Computed values

Formula  Symmetry  Case  Functional  Remark  Calculated BGN [eV]  Valence band maximum relative to that of the perfect crystal [eV]  Conduction band offset relative to the perfect crystal (positive upward) [eV]
BAs  F-43m  antiphase boundary on (112), cell with two inequivalent boundaries, repeated every 30 Å  TASK on r2SCAN geometries  not checked against measurements  0.628  0.135  -0.492